Computed values

Crystal; System; Functional; Remark; Result
O vacancy with 2 N in place of 2 O beside it near the interface of amorphous HfO₂ on amorphous InGa₃Zn₂O₈; a-HfO₂ side of interface 1, d = 0.2 Å; HISS; "one site in one model; a metastable level in HSE06; the same calculation in HSE06 missed its lab check"; Fermi level above the amorphous InGa₃Zn₂O₈ VBM at which charge states +1 and 0 have equal formation energy 2.54 eV
V_O with added N near the a-Al₂O₃/a-InGa₃Zn₂O₈ interface; a-InGa₃Zn₂O₈ side of interface 2, d = 0.8 Å; HISS; "one site in one model; the glass itself may hold the carrier; the same calculation in HSE06 missed its lab check"; Fermi level above the amorphous InGa₃Zn₂O₈ VBM at which charge states +1 and -1 have equal formation energy 2.95 eV